Computed values

PBEsol on HSE06 geometries run on HfO2 (Pca21, orthorhombic), yttrium-on-hafnium substitution adjacent to a strontium-on-hafnium substitution, charge state 0, total spin 1/2, approximate point group C1 (remark: a lower, rearranged state exists; the electron may be partly the host's own) finished: summed spin population Σρ(Hf) = -0.03 electrons, summed spin population Σρ(O) = 1.03 electrons, summed spin population Σρ(Sr) = 0.00 electrons, summed spin population Σρ(Y) = 0.00 electrons